Calculated properties

Ta(NH2)F4* dissociation to Ta(NH)F4* + H* over ε-TaN(10-11) with N termination
functional: harmonic transition-state theory on RPBE//rev-vdW-DF2
log10 k_fwd (s⁻¹) at 200 °C: -5.3
log10 k_fwd (s⁻¹) at 300 °C: -2.1
log10 k_fwd (s⁻¹) at 400 °C: 0.1
log10 of the reverse rate constant in s⁻¹ at 300 °C, per site at unit coverages: -9.1